Calculations on a neutral vanadium vacancy (Vac<sub>V</sub>) in BaTiV<sub>2</sub>O<sub>8</sub> (barium titanium vanadium oxide) in #164 (V-rich) with r²SCAN yield a unrelaxed formation energy of 16.92 eV and a change of net moment of 1 μB.